First-principles data

ordered ZnS0.5Se0.5 in Cm
functional: PBE0@PBE
calculated minimum direct band gap: 3.533 eV

Mo3S4Te2 in P3m1
functional: HSE06+D3(BJ)
volume: 19.1 Å^3/atom